Computed values

At the r2SCAN+rVV10 level, hexagonal MnAl6Si2 [P-62m, No. 189] shows an electronic density of states near the Fermi level (within about 0.2 eV) of 0.282 states/eV per atom.
According to GGA-PBEsol, monoclinic Mn2V2Se3S3 [Pm, No. 6] has a heat of formation of -0.73 eV/atom.